Pb2CaO2Cl2, tin incorporated on the lead sublattice (SnPb) in a sheet, 1/10 substitution by DFT-LDA (remark: doubtful) => E_vac − E_CBM 3.74 eV
AgRhMg5 [No. 123], neutral interstitial silver (Ag_i), supercell of 28 atoms by r²SCAN => density of electronic states g(E) within roughly 0.4 eV on either side of the Fermi level 0.384 states/eV per atom
MoWMg2O6 [No. 146], antimony incorporated on the magnesium sublattice (SbMg) (site 1 of 2), 1/8 substitution by r²SCAN => density of electronic states g(E) within roughly 0.4 eV on either side of the Fermi level 0.189 states/eV per atom, spin polarization near the Fermi level -86.86 %, cell spin magnetic moment 7 μB, maximum atom-resolved spin moment 1.786 μB
TiSi4TaC6 [No. 156], gallium incorporated on the silicon sublattice (GaSi) (site 1 of 4), 1/16 substitution by r2SCAN+SOC (remark: doubtful: it includes the strain energy of another functional's geometry) => ΔE_sub 1.16 eV
V4SrO10 [No. 2], palladium incorporated on the vanadium sublattice (Pd_V) (site 2 of 4), 1/8 substitution by SCAN+rVV10 => cell spin magnetic moment 3 μB, maximum atom-resolved spin moment 0.833 μB
Ni9MgSb2 [No. 123], neutral antisite nickel on the magnesium sublattice (NiMg), 48-atom cell, chemical potentials of the pure elements by SevenNet-0 (machine-learned potential) => E_form 0.69 eV
Zr2AgAl2 [P4/mbm], (100) surface, 13.2 Å film by HSE => density of electronic states g(E) within roughly 0.2 eV on either side of the Fermi level 0.389 states/eV per atom
Sc2TeS [R3m] by PET-OMAD-S (machine-learned potential) => second-order elastic constant C44 66.13 GPa, isotropic Poisson ratio (VRH) 0.232, aggregate compressional wave velocity VP 5.550 km/s, polycrystalline transverse sound velocity 3.277 km/s, θD^el 395.6 K
Sn2InAu4Sb [No. 25] by r²SCAN => density of electronic states g(E) within roughly 0.4 eV on either side of the Fermi level 0.405 states/eV per atom
Mo2Sn2S5Se3 [No. 8] by HSEsol => calculated largest energy gap near the Fermi level 0.759 eV, calculated energy gap between occupied and unoccupied states 0.759 eV
Zr2TiGeO8 [C222], neutral Zr-on-Ti antisite, 48-atom cell, from the pure elements by MACE-MPA-0 (machine-learned potential) => E_form -0.89 eV
In4P3As [No. 156] by r2SCAN0 => calculated largest energy gap near the Fermi level 1.949 eV, calculated energy gap between occupied and unoccupied states 1.949 eV
wolframite-type nickel molybdate [No. 13], tantalum incorporated on the nickel sublattice (TaNi), 1/4 substitution by r2SCAN+rVV10 (remark: not the ground state) => calculated energy gap between occupied and unoccupied states 0.000 eV
Zr5VRu4 [P4/mmm], (110) surface, 9.1 Å film by N12 (remark: doubtful: it includes the strain energy of another functional's geometry) => E_surf 2.23 J/m2
Hf3Ge2 [P4/mbm], Be substituting for Ge, 1 in 12 by r²SCAN => ΔE_sub 1.47 eV
PdPtGe [P4/nmm] by HSE => calculated bandgap 0.00 eV
Bi3AsS6 [No. 36], antimony incorporated on the sulfur sublattice (SbS) (next to 1 As and 3 Bi), 1/24 substitution by BEEF-vdW (remark: doubtful: it includes the strain energy of another functional's geometry) => ΔE_sub 1.62 eV
Sc2GeS(10-10) slab [No. 166], d_slab = 5.4 Å by HSE => calculated bandgap 0.00 eV
Al5V(10-10) slab [No. 182], d_slab = 8.4 Å by HSE => work function 3.94 eV
GaInCa2P2 [No. 99] by MGGAC => density of electronic states g(E) within roughly 0.4 eV on either side of the Fermi level 0.231 states/eV per atom
BiPdHo [No. 216] by r²SCAN => formation energy -0.97 eV atom⁻¹
CaSrBa2O4 [No. 10], neutral barium vacancy defect (VBa) (site 1 of 2), 32-atom cell, chemical potentials of the pure elements by MACE-MPA-0+D3(BJ) (machine-learned potential) => E_form 4.85 eV
Zn2MgSrGe2 [No. 164] by HSE => density of electronic states g(E) within roughly 0.4 eV on either side of the Fermi level 0.138 states/eV per atom
Al2In4As5Sb [No. 156], neutral antisite indium on the arsenic sublattice (InAs) (site 1 of 5), supercell of 36 atoms by SCAN (remark: doubtful: the moment doesn't fit the electron count, so bands are partly filled on this k-mesh) => cell spin magnetic moment 1.111 μB, maximum atom-resolved spin moment 0.141 μB
Pt3Sn2 [Cmcm], In substituting for Sn (7-fold site), 1 in 12 by r²SCAN => cell length a 3.835 Å, unit-cell parameter b 12.58 Å, lattice constant c 7.834 Å, mean dopant-site bond length (CN = 7) 2.730 Å, atomic volume change ΔΩ/Ω0 -0.046 %
Sn2Sc7Te2 [No. 44] by PET-OMat-S (machine-learned potential) => VRH shear modulus G 29.85 GPa, isotropic Young's modulus in the Voigt–Reuss–Hill (VRH) scheme 78.03 GPa, max. Γ phonon freq. (computed cell) 256.4 1/cm, isotropic Poisson ratio (VRH) 0.307, aggregate compressional wave velocity VP 4.628 km/s, polycrystalline transverse sound velocity 2.442 km/s
Ga2InP2Sb(010) slab [No. 44], d_slab = 4.1 Å by DFT-LDA (remark: doubtful: it includes the strain energy of another functional's geometry) => E_surf 0.61 J/m2
Ni2PtRh2Co3 [No. 8] by HSE => density of electronic states g(E) within roughly 0.4 eV on either side of the Fermi level 0.405 states/eV per atom, spin polarization near the Fermi level -42.29 %, maximum atom-resolved spin moment 2.269 μB
AuKSe [No. 63] by r²SCAN => formation energy -0.85 eV atom⁻¹
Fe2RuZr3(101) slab [No. 123], d_slab = 9.0 Å by PET-OMat-S (machine-learned potential) => E_surf 2.24 J/m2
SnRu2Mg2 [No. 127] by MACE-MPA-0 (machine-learned potential) => wavenumber of the lowest-lying optical phonon at the Brillouin zone centre (negative if imaginary) 69.79 1/cm
La6PS5 [C2/m] by GGA-PBEsol => atomic volume 24.8 Å3/atom